DFT results

Calculations on NaLuF4 (space group I41/amd) with r²SCAN yield a V/N of 12.6 A^3/atom.